DFT results

At the LDA level, cobalt monoboride [I41/amd] (remark: doubtful: it includes the strain energy of another functional's geometry) shows a formation energy per atom of -0.47 eV/atom.
According to HSE06, CuZn2AlTe4 [Ama2] has a calculated band gap of 1.49 eV.
According to r²SCAN, Ni5Sn [Cmmm] (+3% biaxial strain in the (001) plane) has a volume per atom of 12.1 Å³/atom.
At the PET-OMat-S (machine-learned potential) level, MoCr3Al2C2 [P3m1] (+1% biaxial strain in the (10-10) plane) shows a volume per atom of 11.9 Å³/atom.
At the HSE06 level, Cd2HgSe2Te [Cm] shows a calculated band gap of 0.78 eV.
According to r²SCAN, Ga5Al3P6As2 [Cm] has a formation energy per atom of -0.58 eV/atom.
At the EAM (force field) level, TiCu3Al2 [P63/mmc] (remark: doubtful: it relaxed to a cell whose proportions differ from the given one's by over 8%; without LO-TO splitting) shows a top zone-centre optical mode of 276 1/cm.
At the TM level, Au3AlSbAs [P21/m] (remark: doubtful: it includes the strain energy of another functional's geometry) shows a formation energy per atom of -0.02 eV/atom.